## SiF₄ on the clean bixbyite In₂O₃(111) surface, molecular adsorbate, areal density 0.56 nm⁻²
r²SCAN+rVV10 results
remark: at best metastable, as a reacted form is lower in r2SCAN+rVV10
shortest bond from adsorbate F to surface In: 2.16 Å
shortest bond from adsorbate Si to surface O: 1.68 Å
largest change in Si-F bond length on adsorption: 0.232 Å